DFT results

formula; symmetry; system; method; volume [Å³ per atom]
CH3SiNO; Pnma, #62; -; PBEsol+D3(BJ); 11
Pd7 Pt1; Cmmm, #65; -; PET-MAD-S 1.6 (machine-learned potential); 15
Cd3 Hg1 S2 Se2; R3m, #160; -0.8% biaxial strain in the (11-20) plane; r2SCAN; 27
Rb4NaAgLi2Te4; I-42m; -; HSE06; 34